Computed values

Compound  System  Theory  Remark  ΔG(separated reactants → intermediate adduct) at 25 °C [kJ mol⁻¹]
wet-etch step in which aqueous H3O⁺ cleaves the Si-Si bond of the Si cluster model Si(SiH3)2F-SiH3 by acid hydrolysis  3 further explicit waters, etchant at 1 mol/L, associative path  ωB97M-V/C-PCM//B3LYP-D4  this method missed its lab check; a structure keeps a stray imaginary mode; probably too high, as the hydronium must stay beside the bond  107.9